When Cr2AlB (space group P63/mmc) is calculated with PBEsol, the E_form is -0.13 eV/atom.
When rhombohedral Mg3Pb4S7 (space group R-3m, #166) is calculated with optB86b-vdW (remark: doubtful: it includes the strain energy of another functional's geometry), the E_form is -1.04 eV/atom.
When trigonal CaIr2O6 (space group P-31m, #162) is calculated with MACE-MPA-0 (machine-learned potential), the E_form is -1.43 eV/atom.
When tetragonal SrNiRuGe2 (space group I-4m2, #119) is calculated with rMS-RPBEl, the E_form is -0.49 eV/atom.
We ran r2SCAN+rVV10 on tetragonal ScZnIn2 (space group P4/mmm, #123) (remark: doubtful: it includes the strain energy of another functional's geometry) and found that its E_form is -0.40 eV/atom.
When monoclinic GePb4C (space group Cm, #8) is calculated with PET-OMAD-S (machine-learned potential) (remark: doubtful: it relaxed to a cell whose proportions differ from the given one's by over 8%), the E_form is 0.60 eV/atom.
When W7Cu (space group C2/m) is calculated with r2SCAN, the E_form is 0.19 eV/atom.
We ran MACE-MPA-0 (machine-learned potential) on ZrNbMoPd (space group F-43m) and found that its E_form is -0.21 eV/atom.
When tetragonal HfPtAg2 (space group I4/mmm, #139) is calculated with MACE-MPA-0 (machine-learned potential), the E_form is -0.40 eV/atom.
When monoclinic Na2TlGaSe6 (space group Cm, #8) is calculated with LDA, the E_form is -0.40 eV/atom.
When hexagonal LaPtP (space group P6_3/mmc, #194) is calculated with SevenNet-0 (machine-learned potential), the E_form is -1.41 eV/atom.
We ran optB88-vdW on cubic CrNi3S4 (space group P-43m, #215) and found that its E_form is -0.64 eV/atom.
We ran PBEsol on MgCdSi2Sb3As (space group P1) and found that its E_form is -0.01 eV/atom.
When orthorhombic lanthanum tantalate is calculated with LDA (remark: doubtful: it includes the strain energy of another functional's geometry), the E_form is -3.58 eV/atom.
We ran AM05 on SnZrBr6 (space group R-3) and found that its E_form is -1.18 eV/atom.
When monoclinic TiTaCu2 (space group P2/m, #10) is calculated with r2SCAN, the E_form is 0.22 eV/atom.
When monoclinic In3Al3P5Sb (space group Cm, #8) is calculated with r2SCAN+D4, the E_form is -0.44 eV/atom.
We ran HSE06 on trigonal In3TeSeS (space group P3m1, #156) (remark: doubtful: it includes the strain energy of another functional's geometry) and found that its E_form is -0.38 eV/atom.
When C15 TaCo2 is calculated with PBEsol, the E_form is -0.26 eV/atom.
We ran r2SCAN on HfV2S2Se4 (space group P3m1) (remark: doubtful: it includes the strain energy of another functional's geometry) and found that its E_form is -1.11 eV/atom.
When tetragonal Sc2Al (space group I4/mmm, #139) is calculated with revTPSS, the E_form is -0.31 eV/atom.
We ran r2SCAN+rVV10 on orthorhombic ordered In0.2Ga0.8N (space group Imm2, #44) (remark: doubtful: it includes the strain energy of another functional's geometry) and found that its E_form is -0.57 eV/atom.
When rhombohedral SrGeS2 (space group R-3m, #166) is calculated with LDA (remark: doubtful: it includes the strain energy of another functional's geometry), the E_form is -1.24 eV/atom.
When tetragonal BaCuAlSi2 (space group I-4m2, #119) is calculated with PET-OMat-S (machine-learned potential), the E_form is -0.28 eV/atom.
We ran r2SCAN on TiRuAl2 (space group P-6m2) and found that its E_form is -0.41 eV/atom.
We ran HSE06 on hexagonal VNiSi (space group P6_3/mmc, #194) and found that its E_form is -0.53 eV/atom.
When tetragonal Zr2PdPtCu2In2 (space group P-4m2, #115) is calculated with HSE06, the E_form is -0.68 eV/atom.
When orthorhombic KBeN (space group Cmce, #64) is calculated with PBEsol, the E_form is -0.57 eV/atom.
We ran PET-OMat-S (machine-learned potential) on Ru2Pt (space group C2/c) and found that its E_form is 0.03 eV/atom.
When ZnHg3SeTe3 (space group R3m) is calculated with PET-MAD-S 1.6 (machine-learned potential), the E_form is -0.32 eV/atom.
When Ga4AlN4P (space group R3m) is calculated with PBEsol, the E_form is -0.51 eV/atom.
When orthorhombic Nb6CuAg3 (space group Amm2, #38) is calculated with HSE06, the E_form is 0.11 eV/atom.